We ran PET-OMAD-S (machine-learned potential) on Sc2GaN3 (P-3m1) (+1% biaxial strain in the (0001) plane) and found that its energy relative to the unstrained cell is 2.990 meV/atom and its mean in-plane stress, positive in tension is 4.453 GPa. We ran DFT (PBEsol) on SnSi7 (P3m1, trigonal) and found that its volume is 21.5 Å³/atom.